Computed values

Crystal  Space group  Case  Theory  Work function [eV]
tetragonal lanthanum nickel phosphide (LaNi2P2)  I4/mmm  (001) face, spin-restricted  r²SCAN  1.86
tetragonal hafnium germanide (Hf2Ge)  I4/mcm  (312) face  r²SCAN+rVV10  3.94
orthorhombic tantalum iron silicide (TaFeSi2)  Immm  (012) face  r²SCAN  4.29
tetragonal Zr-Nb-Al compound ZrNb2Al4  I4/mmm  (103) face  r²SCAN  3.93
cubic PdSb2 (palladium diantimonide)  Pa-3  (210) face  r²SCAN  4.71
monoclinic Ag-Au-Zn compound Ag5Au5Zn2  C2/m  (311) face  r²SCAN  4.76
Zr3SbN  Cmcm  (150) surface  r²SCAN  3.47
rhombohedral bismuth mercury oxide (BiHgO3)  R-3c  (11-26) face  r²SCAN  5.06
orthorhombic Y-Co-Ni compound YCoNi  Imma  (121) face  r²SCAN  3.38
orthorhombic hafnium copper oxide (Hf3CuO)  Cmcm  (010) face  r²SCAN  3.68
rhombohedral magnesium zinc titanium oxide (Mg18Zn8TiO27)  R-3m  (100) face  r²SCAN  2.22
orthorhombic ScSi (scandium monosilicide)  Pnma  (110) face  r²SCAN  3.79
orthorhombic lead bismuth sulfide (PbBi3S6)  Cmc2_1  (130) face  r²SCAN+rVV10  5.58
orthorhombic Ba-Pt-Zn compound Ba3Pt2Zn  Pnma  (102) face  r²SCAN  2.39
tetragonal Zr-Pt-Ga compound Zr4PtGa  P4/mcc  (221) face  r²SCAN  3.81
spinel Co3Se4  Fd-3m  (111) surface  r²SCAN  5.39
hexagonal Co-Ga-Pb compound Co3GaPb2  P6/mmm  (10-10) face  r²SCAN  4.25
trigonal Cu-Au compound Cu2Au  P-3m1  (01-12) face  r²SCAN  4.82
orthorhombic Ac3P2S  Immm  (001) face  PBEsol  2.26
hexagonal manganese antimonide  -  (11-23) face  r²SCAN  4.40
hexagonal Zr-Cu-Bi compound Zr5CuBi3  P6_3/mcm  (10-10) face  PBEsol  4.07
YSn2  Cmcm  (131) surface  PBEsol  3.87
WBe12  I4/mmm  (001) surface  r²SCAN  4.66
trigonal V2C (divanadium carbide)  P-3m1  (01-13) face  PBEsol  4.07